{"formula": "regular Ge-Ge bond near the nitrided GeO2/Ge(001) interface", "case": "1.1 Å into the Ge from interface 2, total charge 0, reaction: among the atoms of Ge-Ge + H2O, a step that breaks Ge-Ge and O-H and forms Ge-H and Ge-H", "xc": "RPBE", "remark": "one path at one site in one model; not checked against measurements", "energy of the initial state relative to the neutral site alone and H2O in the gas [eV]": 0.72, "energy of the final state relative to the neutral site alone and H2O in the gas [eV]": 1.69}
{"formula": "normal Zn-O bond near the interface of a-SiO2 on a-InGaZnO4", "case": "0.6 Å into the amorphous SiO2 from interface 1, total charge 0, reaction: Zn-O + H2O → Zn-OH + H-O", "xc": "HISS", "remark": "one path at one site in one model; the bonds that change differ from those named; not checked against measurements", "energy of the initial state relative to the neutral site alone and H2O in the gas [eV]": -0.19, "energy of the transition state relative to the neutral site alone and H2O in the gas [eV]": 1.89, "energy of the final state relative to the neutral site alone and H2O in the gas [eV]": 1.56}
{"formula": "regular Si-N bond near the interface of nitrided SiO2 on 4H-SiC(11-20)", "case": "0.8 Å into the 4H-SiC from interface 1, total charge 0, reaction: among the atoms of Si-N + H2O, a step that breaks Si-O and O-H and forms Si-O, Si-O and N-H", "xc": "r2SCAN+rVV10", "remark": "one path at one site in one model; not checked against measurements", "energy of the initial state relative to the neutral site alone and H2O in the gas [eV]": -0.23, "energy of the final state relative to the neutral site alone and H2O in the gas [eV]": 0.35}
{"formula": "oxygen vacancy near the Si4O5N2/Si(001) interface", "case": "0.3 Å into the amorphous Si4O5N2 from interface 1, total charge 0, reaction: Si-Si + H2O → Si-OH + H-Si", "xc": "r2SCAN+rVV10", "remark": "one path at one site in one model; an end point may not be fully relaxed; the path dips below its start; not checked against measurements", "energy of the initial state relative to the neutral site alone and H2O in the gas [eV]": 0.85}
{"formula": "O vacancy near the SiO2/Si0.75Ge0.25(001) interface, with Si0.75Ge0.25 strained to Si", "case": "5.7 Å into the amorphous SiO2 from interface 1, total charge 0, reaction: Si-Si + H2O → Si-OH + H-Si", "xc": "hybrid DFT (HSE06)", "remark": "one path at one site in one model; not checked against measurements", "energy of the initial state relative to the neutral site alone and H2O in the gas [eV]": -0.17, "energy of the transition state relative to the neutral site alone and H2O in the gas [eV]": 1.17, "energy of the final state relative to the neutral site alone and H2O in the gas [eV]": -1.94}
{"formula": "regular Si-Si bond near the SiO2/Si(001) interface (model 2)", "case": "1.9 Å into the Si from interface 1, total charge 0, reaction: Si-Si + H2O → Si-OH + H-Si", "xc": "RPBE", "remark": "one path at one site in one model; not checked against measurements", "energy of the initial state relative to the neutral site alone and H2O in the gas [eV]": 0.51, "energy of the transition state relative to the neutral site alone and H2O in the gas [eV]": 2.18, "energy of the final state relative to the neutral site alone and H2O in the gas [eV]": 0.27}